{"formula": "CaYPd4Al2", "sg": "P-6m2", "case": "Y-site Ta, 1 of 4 replaced", "xc": "hybrid DFT (HSE06)", "density of electronic states g(E) within roughly 0.4 eV on either side of the Fermi level [states/eV per atom]": 0.430}
{"formula": "Hf2S3Te", "sg": "C2/m", "case": "sheet, 4 layers", "xc": "rVV10", "work function [eV]": 5.1}
{"formula": "Sc3Pt2Sn3", "sg": "P-62m", "case": "(10-10) surface plane, 12.8 Å slab", "xc": "HISS", "work function [eV]": 4.0}
{"formula": "Zr2B", "sg": "R3m", "case": "(11-20) surface, 9.5 Å film", "xc": "DFT (r2SCAN)", "average distance from each atom to its closest neighbor [Å]": 2.416, "geometric slab thickness excluding atomic radii [Å]": 8.121, "separation of the closest pair of atoms [Å]": 1.796}
{"formula": "dolomite-type BaB2SnO6", "case": "Sn-site Nb, 1 of 4 replaced", "xc": "AM05", "calculated widest gap in the density of states around EF [eV]": 3.364, "calculated energy gap between occupied and unoccupied states [eV]": 0.166}
{"formula": "Mg3N2", "sg": "R-3c", "case": "(11-20) surface, 8.1 Å film", "xc": "r²SCAN+D3(BJ)", "EA [eV]": 2.2}
{"formula": "Hf2S2SeTe", "sg": "P1", "case": "neutral Li interstitial, 24-atom cell, from the pure elements", "xc": "r²SCAN-L", "remark": "doubtful: it includes the strain energy of another functional's geometry", "defect formation enthalpy ΔHf [eV]": -1.4}
{"formula": "Co3Ag", "sg": "P-6m2", "case": "(11-20) surface plane, 7.7 Å slab", "xc": "DFT-PBEsol", "density of electronic states g(E) within roughly 0.2 eV on either side of the Fermi level [states/eV per atom]": 0.958, "spin polarization around the Fermi energy [%]": -68.81, "maximum site-projected spin moment [μB]": 1.888}
{"formula": "PtBiSb", "sg": "P2_13", "case": "(001) surface plane, 9.9 Å slab", "xc": "GAM", "work function [eV]": 4.2}
{"formula": "Sn3O4", "sg": "P2_1/c", "case": "Sn-site Au (3-fold site), 1 of 12 replaced", "xc": "rev-vdW-DF2", "remark": "doubtful: it includes the strain energy of another functional's geometry", "ΔE_sub [eV]": 4.4}
{"formula": "Ti3RhZn2", "sg": "P4mm", "xc": "r²SCAN+D3(BJ)", "calculated E_gap [eV]": 0.0}
{"formula": "VMoO5", "sg": "P4/n", "case": "vanadium-site In, 1 of 4 replaced", "xc": "r²SCAN+rVV10", "M_tot per cell [μB]": 2, "maximum site-projected spin moment [μB]": 0.641}
{"formula": "V5Pd", "sg": "C2/m", "case": "(100) surface, 4.4 Å film", "xc": "DFT-PBEsol", "net magnetization [μB/atom]": 0.7}
{"formula": "ordered W2.5Mo0.5Al", "sg": "P-4m2", "xc": "HSE03+SOC", "volume [Å³/atom]": 15}
{"formula": "ordered In0.5Ga0.5Te0.5S2.5", "sg": "P1", "xc": "hybrid DFT (HSE06)", "remark": "doubtful: it includes the strain energy of another functional's geometry", "ΔE_mix vs. P1 In2TeS5 and P1 Ga2TeS5 [meV per atom]": -0.113}
{"formula": "TaTe2Br2", "sg": "C2/m", "case": "(010) surface plane, 12.5 Å slab", "xc": "hybrid DFT (HSE06)", "work function [eV]": 5.9}
{"formula": "Bi3Te2S", "sg": "P-3m1", "case": "Br substituting for S, 1 in 6", "xc": "DFT (LDA)", "ΔE_sub [eV]": -0.3}
{"formula": "CdSn3Se4", "sg": "R-3m", "case": "(10-10) surface plane, 6.0 Å slab", "xc": "DFT (LDA)", "EA [eV]": 4.8}
{"formula": "MgBe2Se3", "sg": "Cc", "xc": "DFT (LDA)", "remark": "doubtful: it includes the strain energy of another functional's geometry", "formation energy from the elements [eV per atom]": -0.9}
{"formula": "Rh5Cu", "sg": "C2/m", "case": "(010) surface plane, 7.5 Å slab", "xc": "WC", "work function [eV]": 5.0}
{"formula": "RaI4", "sg": "P-1", "xc": "DFT (r2SCAN)", "remark": "doubtful", "harmonic mean of the directional hole effective masses [mₑ]": 1.310}
{"formula": "MnPd14Ga", "sg": "P4/mmm", "case": "neutral N interstitial defect, pure-element reservoirs, 32-atom supercell", "xc": "DFT-PBEsol", "defect formation enthalpy ΔHf [eV]": 1.0}
{"formula": "PdCu5Zn6", "sg": "C2/m", "xc": "DFT-PBEsol", "density of electronic states g(E) within roughly 0.4 eV on either side of the Fermi level [states/eV per atom]": 0.289}
{"formula": "Cs2VF4", "sg": "I4/mmm", "case": "(001) surface plane, 14.6 Å slab", "xc": "DFT (r2SCAN)", "remark": "not the ground state", "maximum site-projected spin moment [μB]": 2.409}
{"formula": "LaRhGe", "case": "(11-20) film, about 8 Å thick (on the ordered crystal's own axes), with Si for the outermost Ge", "xc": "hybrid DFT (HSE06)", "remark": "doubtful: this k-mesh is coarse for a metal", "work function [eV]": 3.8}
{"formula": "Co3Si", "sg": "P6_3/mmc", "case": "Co-site Mg, 1 of 18 replaced", "xc": "hybrid DFT (HSE06)", "ΔE_sub [eV]": 0.1}
{"formula": "CaNi2Ga2", "sg": "P4/nmm", "xc": "rev-vdW-DF2", "remark": "doubtful: it includes the strain energy of another functional's geometry", "formation energy from the elements [eV per atom]": -0.5}
{"formula": "NaHCl2", "sg": "C2/m", "xc": "hybrid DFT (HSE06)", "calculated E_gap [eV]": 6.7}
{"formula": "ScNbN2", "sg": "P63/mmc", "case": "(11-20) surface, 7.6 Å film", "xc": "DFT (LDA)", "work function [eV]": 3.5}
{"formula": "K3Ag2AuAs2", "sg": "C2/m", "xc": "hybrid DFT (HSE06)", "calculated E_gap [eV]": 1.7}
{"formula": "wolframite-type MgWO4", "sg": "P2/c", "case": "Ir substituting for W, 1 in 8", "xc": "hybrid DFT (HSE06)", "ΔE_sub [eV]": 7.4}
{"formula": "Cr4AuGeC2", "sg": "P-6m2", "xc": "MACE-MPA-0 (machine-learned potential)", "formation energy from the elements [eV per atom]": 0.0}